{"compound": "Cu3Ga3Te4Se2", "space_group": "C2", "system": "Mg on Ga's site, site 4c at 0.04 0.5 0.79, in the growth that favours it most", "method": "r2SCAN+rVV10 with HSE06 band edges", "formation energy with Fermi level at valence band top (charge 0) [eV]": 0.89, "formation energy with Fermi level at valence band top (charge -1) [eV]": 0.92}
{"compound": "GaZnAsS", "space_group": "R3m", "system": "gallium monovacancy (V_{Ga}), growth conditions giving the lowest defect formation energy", "method": "r2SCAN with HSE06 band edges", "remark": "further charges may be stable", "formation energy with Fermi level at valence band top (charge +1) [eV]": 2.24, "formation energy with Fermi level at valence band top (charge 0) [eV]": 3.19, "formation energy with Fermi level at valence band top (charge -1) [eV]": 3.32, "formation energy with Fermi level at valence band top (charge -2) [eV]": 4.11, "formation energy with Fermi level at valence band top (charge -3) [eV]": 5.48}